At the r2SCAN+rVV10 level, CsMnI₃ (cesium manganese triiodide) (space group P6₃/mmc) shows a theoretical minimum direct band gap of 2.828 eV.

According to PBE0@PBE, InGa5P3As3 (space group Pm) (+1% uniaxial strain along [001]) has a theoretical minimum direct band gap of 2.099 eV.